Calculated properties

Fe6Pt5Rh (Immm) / r2SCAN / 3d-projected local density of states at the Fermi level per eV per iron atom: 0.97 / 4d-projected local density of states at the Fermi level per eV per rhodium atom: 0.43 / 5d-projected local density of states at the Fermi level per eV per platinum atom: 0.25
α-NaFeO2-type BiKSe2 / r2SCAN+rVV10 shifted to the HSE06 gap / refractive index at 589 nm (E ⊥ c): 3.70 / real part of the refractive index for E ∥ c at 589 nm: 3.14
La2AgCuO2S2 (P-4m2) / r2SCAN / average net Bader charge per Ag atom: 0.27 e / average net Bader charge per La atom: 2.06 e / average net Bader charge per Cu atom: 0.44 e / average net Bader charge per O atom: -1.34 e / average net Bader charge per S atom: -1.08 e
AuCu3Sr2 (Fmmm) / r2SCAN / average net Bader charge per Sr atom: 1.38 e / average net Bader charge per Cu atom: -0.54 e / average net Bader charge per Au atom: -1.15 e
HfSiTe4 (Cmc21) / r2SCAN+rVV10 / hole DOS effective mass: 0.58 m₀ / effective density of states in the valence band at 300 K: 1.1e+19 cm⁻³ / splitting of the top two valence bands: 0.23 eV
La4PSb2Te (P2/m) / r2SCAN+rVV10 / cell volume per atom: 33 Å³ per atom
FrKPo2 (P-6m2) / r2SCAN+rVV10 shifted to the HSE06 gap / static refractive index n(0): 2.23 / ion-clamped dielectric constant: 4.99 / index of refraction at 589 nm: 2.39 / static electronic birefringence: 0.589 / optical birefringence at 589 nm: 1.002 / energy at which direct absorption first reaches 1 per micrometre: 1.06 eV
Cu8Ni4Y (I4/mmm) / r2SCAN / bulk modulus K: 156 GPa
CuPtSr3 (P21/m) / r2SCAN / average net Bader charge per Sr atom: 1.14 e / average net Bader charge per Pt atom: -2.08 e / average net Bader charge per Cu atom: -1.34 e
BaRh3GeB (Cmcm) / r2SCAN / ε2^inter(0.5 eV): 42 / ε2^inter(0.75 eV): 29 / ε2^inter(1 eV): 22 / ε2^inter(1.25 eV): 23 / ε2^inter(1.5 eV): 24 / ε2^inter(2 eV): 18
La2S5Sn (Pbam), 119Sn nuclear gamma resonance (NGR) spectrum / r2SCAN / δIS (Sn, rel. to CaSnO3 or SnO2): 1.27 mm/s / tin quadrupole splitting Δ: -0.37 mm/s / principal component of the electric field gradient at the tin site: 4.27 ×10²¹ V/m² / quadrupole asymmetry parameter for tin: 0.55
Al5Mn2Zr (I4/mmm) / r2SCAN / elastic stiffness C11: 210 GPa / elastic stiffness C12: 36.0 GPa / elastic stiffness C13: 52.4 GPa / elastic stiffness C33: 199 GPa / elastic stiffness C44: 104 GPa / elastic stiffness C66: 99.0 GPa